Simulation summary

When the rubidium thallium iodide RbTl3I4 in #65 is calculated with AM05, the theoretical smallest valence-to-conduction band gap at the same k-point is 2.473 eV.
When magnesium orthogermanate (Mg2GeO4) in #122 is calculated with PBEsol, the CBM effective mass is 0.35 m_e.